First-principles data

At the r²SCAN+rVV10 level, Ra2TeF2 (I4/mmm, tetragonal) shows a ΔHf of -3.29 eV atom⁻¹.

According to r2SCAN, LaBi2SbO6 (P21, monoclinic) has a ΔHf of -1.93 eV atom⁻¹.